Calculated properties

Task: estimate the MACE-MPA-0+D3(BJ) (machine-learned potential) result for Ta4Zn3CaN4O8 (P-42m, tetragonal).
Answer: maximum zone-centre vibrational frequency of the computational cell 965.7 cm^-1

Q: What does DFT (LDA) give for potassium sodium phosphide (K2NaP) (P63mc, hexagonal)?
A: The maximum zone-centre vibrational frequency of the computational cell is 218.7 cm^-1.

Task: estimate the HSEsol result for barium calcium rhodium germanide (BaCaRh6Ge4) (P6/mmm, hexagonal).
Answer: maximum zone-centre vibrational frequency of the computational cell 318.9 cm^-1

Q: What does DFT (LDA) give for ordered Mo0.5W0.5O3 (P4mm, tetragonal)?
A: The maximum zone-centre vibrational frequency of the computational cell is 1039 cm^-1.

Task: estimate the DFT (PBEsol) result for Rb3Te2Se (P3, trigonal).
Answer: maximum zone-centre vibrational frequency of the computational cell 201.0 cm^-1

Q: What does DFT (PBEsol) give for SrPbCu4O6 (C2/m) (remark: doubtful: it relaxed to a cell whose proportions differ from the given one's by over 8%)?
A: The maximum zone-centre vibrational frequency of the computational cell is 597.7 cm^-1 and the ΔE_mix vs. Cmmm SrCu2O3 and Cmmm PbCu2O3 is -4.635 meV/atom.

Task: estimate the DFT (PBEsol) result for LaNaCs2Br2Cl4 (I4/mmm, tetragonal).
Answer: maximum zone-centre vibrational frequency of the computational cell 263.3 cm^-1

Q: What does MACE-MPA-0 (machine-learned potential) give for BaMgRu2O8 (I-4)?
A: The maximum zone-centre vibrational frequency of the computational cell is 779.0 cm^-1.

Task: estimate the SevenNet-l3i5 (machine-learned potential) result for europium copper gold germanide (Eu2CuAu3Ge4) (C222, orthorhombic).
Answer: maximum zone-centre vibrational frequency of the computational cell 193.8 cm^-1 and ΔE_mix vs. I4/mmm EuCu2Ge2 and I4/mmm EuAu2Ge2 -1.583 meV/atom

Q: What does SevenNet-0 (machine-learned potential) give for Zr4Hf2CO2 (C2/m, monoclinic)?
A: The maximum zone-centre vibrational frequency of the computational cell is 549.0 cm^-1 and the ΔE_mix vs. P-31m Zr6CO2 and P-31m Hf6CO2 is -20.05 meV/atom.

Task: estimate the SevenNet-l3i5 (machine-learned potential) result for Ca5Ir3S9O3 (P-62m).
Answer: maximum zone-centre vibrational frequency of the computational cell 432.4 cm^-1

Task: estimate the PET-OMAD-S (machine-learned potential) result for magnesium zinc tin selenide (MgZn2SnSe4) (I-42m, tetragonal).
Answer: maximum zone-centre vibrational frequency of the computational cell 290.3 cm^-1

Q: What does SevenNet-0 (machine-learned potential) give for AlScGeSe (I-4m2, tetragonal)?
A: The maximum zone-centre vibrational frequency of the computational cell is 302.3 cm^-1.

Task: estimate the PET-MAD-S 1.6 (machine-learned potential) result for cesium potassium arsenide (CsKAs3) (Fmmm, orthorhombic).
Answer: maximum zone-centre vibrational frequency of the computational cell 297.1 cm^-1

Q: What does DFT (PBEsol) give for ordered CdSe0.25S0.75 (P-43m, cubic)?
A: The maximum zone-centre vibrational frequency of the computational cell is 276.2 cm^-1 and the ΔE_mix vs. F-43m CdS and F-43m CdSe is 4.479 meV/atom.

Q: What does GFN1-xTB (tight binding) give for SnSi4Ge4C (Cm, monoclinic)?
A: The maximum zone-centre vibrational frequency of the computational cell is 642.7 cm^-1.